formula & symmetry & functional & bulk modulus [GPa] \\
\hline
BiIr2O6 & P-31m, #162 & r2SCAN+rVV10 & 150 \\